Simulation summary

TM run on Ca6Sc2Cu5Au3 [I4mm] finished: density of states within about 0.4 eV of the Fermi energy = 0.684 states/eV per atom
hybrid DFT (HSE06) run on InMg7 [C2/m], neutral native indium interstitial, calculated in a cell of 32 atoms finished: density of states within about 0.4 eV of the Fermi energy = 0.343 states/eV per atom
hybrid DFT (HSE06) run on CrZrB [P4/nmm] finished: density of states within about 0.4 eV of the Fermi energy = 0.493 states/eV per atom
SOGGA run on ScHfPt4Al2 [P-6m2], Ti substituting for Hf, 1 in 4 finished: density of states within about 0.4 eV of the Fermi energy = 0.502 states/eV per atom
MS-B86bl run on Pt4S3Se3Te2 [P1], bismuth dopant on a tellurium site (site 1 of 2), 1 out of 4 finished: density of states within about 0.4 eV of the Fermi energy = 0.325 states/eV per atom
DFT (LDA) run on Ti3Ta2C5 [R-3m], neutral titanium monovacancy (site 2 of 2), calculated in a cell of 40 atoms finished: density of states within about 0.4 eV of the Fermi energy = 0.274 states/eV per atom
DFT (r2SCAN) run on Y3Mn3S8 [R-3m], neutral S-on-Mn antisite (6-fold site), 28-atom cell (remark: not the ground state) finished: density of states within about 0.4 eV of the Fermi energy = 0.157 states/eV per atom, spin polarization around the Fermi energy = 13.10 %, cell spin magnetic moment = 24.85 μ_B, largest local magnetic moment (spin contribution) = 4.334 μ_B
MS-B86bl run on HfBe2 [P6/mmm], gallium dopant on a beryllium site, 1 out of 24 finished: density of states within about 0.4 eV of the Fermi energy = 0.526 states/eV per atom